Simulation summary

ScPt2Ga7 (I4/mmm) by SevenNet-0 (machine-learned potential) => atomic volume 18 Å^3/atom
cubic rubidium manganese trichloride by PBEsol => atomic volume 24 Å^3/atom